Calculated properties

Mn2SeTe (P-6m2), -1.2% biaxial strain in the (0001) plane | DFT (PBE) (remark: doubtful) | density of states within about 0.2 eV of the Fermi level 0.107 states/eV per atom
HgZnSSe (R3m), at 2 GPa | DFT (PBE) | change in volume -3.539 %